Calculations on V6MgO15 [No. 1] with r²SCAN+U yield a per-atom electron population of the occupied V(3d) states of 2.9, a DOS-weighted average of E − E_F over occupied V 3d states of -5.05 eV, a per-atom electron population of the occupied O(2p) states of 4.8 and a DOS-weighted average of E − E_F over occupied O 2p states of -4.51 eV. Calculations on CuPt3Ca2Ge4 [No. 115] with DFT (r2SCAN) yield a per-atom electron population of the occupied Pt(5d) states of 9.0, a DOS-weighted average of E − E_F over occupied Pt 5d states of -4.02 eV, a per-atom electron population of the occupied Cu(3d) states of 9.7, a DOS-weighted average of E − E_F over occupied Cu 3d states of -3.28 eV, a per-atom electron population of the occupied Ge(4s) states of 1.5 and a DOS-weighted average of E − E_F over occupied Ge 4s states of -9.12 eV. Calculations on C6H6Cl2FeN2S2 [No. 15] with r²SCAN+rVV10 yield a per-atom electron population of the occupied H(1s) states of 0.7, a normalized first moment of the occupied H 1s projected density of states about the VBM of -8.50 eV, a per-atom electron population of the occupied S(3p) states of 3.7, a normalized first moment of the occupied S 3p projected density of states about the VBM of -5.47 eV, a per-atom electron population of the occupied Cl(3p) states of 5.6 and a normalized first moment of the occupied Cl 3p projected density of states about the VBM of -3.79 eV. With DFT (r2SCAN), we obtain for CuNbHf2 [No. 123] a per-atom electron population of the occupied Hf(5d) states of 3.1, a DOS-weighted average of E − E_F over occupied Hf 5d states of -1.81 eV, a per-atom electron population of the occupied Nb(4d) states of 4.4, a DOS-weighted average of E − E_F over occupied Nb 4d states of -1.50 eV, a per-atom electron population of the occupied Cu(3d) states of 9.6 and a DOS-weighted average of E − E_F over occupied Cu 3d states of -3.48 eV. Calculations on Al3InY3 [No. 12] with DFT (r2SCAN) yield a per-atom electron population of the occupied Al(3p) states of 2.4 and a DOS-weighted average of E − E_F over occupied Al 3p states of -2.16 eV. With r²SCAN+rVV10, we obtain for C16H15N3O [No. 2] a per-atom electron population of the occupied C(2p) states of 2.8, a normalized first moment of the occupied C 2p projected density of states about the VBM of -5.02 eV, a per-atom electron population of the occupied H(1s) states of 0.6, a normalized first moment of the occupied H 1s projected density of states about the VBM of -6.83 eV, a per-atom electron population of the occupied O(2p) states of 4.7 and a normalized first moment of the occupied O 2p projected density of states about the VBM of -3.80 eV. Calculations on In5IrLa [No. 123] with DFT (r2SCAN) yield a per-atom electron population of the occupied In(5s) states of 1.1, a DOS-weighted average of E − E_F over occupied In 5s states of -5.66 eV, a per-atom electron population of the occupied In(5p) states of 1.9 and a DOS-weighted average of E − E_F over occupied In 5p states of -3.13 eV. Calculations on Ga4Zn3PtBa2 [No. 115] with DFT (r2SCAN) yield a per-atom electron population of the occupied Ga(4s) states of 1.5, a DOS-weighted average of E − E_F over occupied Ga 4s states of -6.08 eV, a per-atom electron population of the occupied Ga(4p) states of 2.8 and a DOS-weighted average of E − E_F over occupied Ga 4p states of -2.50 eV.